Calculated properties

r2SCAN meta-GGA run on trigonal Zr4In2BN (space group P-3m1) finished: perceptual lightness L* = 77, color coordinate a* = 3, b* = 2, chroma in the CIE L*a*b* colour space = 4
r2SCAN meta-GGA run on rhombohedral SrRhCuIn (space group R3m) finished: Sr-site Vzz = -8.32 ×10²¹ V/m², (Vxx − Vyy)/Vzz at the Sr site = 0.00, magnitude of the Sr quadrupole coupling constant = 61.4 MHz, highest Sr NQR frequency = 10.2 MHz, Rh-site Vzz = 6.61 ×10²¹ V/m², (Vxx − Vyy)/Vzz at the Rh site = 0.00